First-principles data

- Sc6TeSe5 (space group #12): r2SCAN meta-GGA reflectance (λ = 450 nm) 10 %, reflectance (λ = 550 nm) 35 %, reflectance (λ = 633 nm) 56 %, reflectance (λ = 650 nm) 58 %